Computed values

We ran DFT-LDA on Cs₃Br₂Cl (P3̄m1) and found that its electron effective mass m* is 0.51 m₀.

When ZrNb₂C₃ (P3̄m1) is calculated with PET-MAD-S 1.6 (machine-learned potential), the volume is 11.8 Å³ per atom.

We ran Stillinger-Weber (force field) on ordered ZnS₀.₅Te₀.₅ (P4̄m2) (biaxially strained by +1.5% in the (001) plane) and found that its volume is 24.5 Å³ per atom.

We ran revTPSS on hexagonal MoP and found that its mean density of states in a window of roughly ±0.2 eV centred on E_F is 0.380 states/eV per atom and its average Fermi velocity is 6.353 10⁵ m/s.

We ran GGA-PBEsol on SiTaC₂ (R3̄m) and found that its computed band-gap energy is 0.00 eV.

We ran GGA-PBEsol on ordered Ga₀.₅In₀.₅P (P3m1) and found that its v_t (polycrystal) is 2.949 km/s and its elastic-constant Debye temperature T_D is 345.4 K.

When HfFeSi (Pnma) is calculated with PET-OMAD-S (machine-learned potential) (remark: without LO-TO splitting), the highest optical phonon frequency at Γ is 423 cm-1.

We ran r²SCAN on Zr₃CN₂ (P3̄m1) and found that its mass per unit volume is 6.993 g/cm^3, its mean NN distance is 2.296 angstrom, its lattice parameter a is 3.278 angstrom, its c is 8.006 angstrom and its ⟨d⟩ from the Zr site to its 6 NNs is 2.316 angstrom.

We ran GGA-PBEsol on B2 MgAg (remark: without LO-TO splitting) and found that its highest optical phonon frequency at Γ is 209 cm-1.

When wurtzite CdTe (pressure: 1.5 GPa) is calculated with GGA-PBEsol, the Voigt–Reuss–Hill shear modulus is 12.89 GPa, the E_VRH is 35.53 GPa, the c11 is 66.36 GPa, the c12 is 41.96 GPa and the c13 is 35.38 GPa. When CdTe (F-43m) at ambient pressure is measured, the shear modulus is 13.9 GPa (polycrystal). When CdTe (cubic, F-43m) at ambient pressure is measured, the Young's modulus is 36.52 GPa.

We ran GGA-PBEsol on Li₈TeO₃ (Pm3̄m) and found that its mass per unit volume is 2.795 g/cm^3, its mean NN distance is 2.195 angstrom, its lattice parameter a is 5.159 angstrom, its mean nearest-neighbour (NN) distance of oxygen for a coordination number of 8 is 2.173 angstrom and its mean nearest-neighbour (NN) distance of tellurium for a coordination number of 8 is 2.444 angstrom.

We ran GW (G0W0 from PBEsol) on ordered In₀.₂₅Al₀.₇₅P (P4̄m2) and found that its computed band-gap energy is 2.17 eV.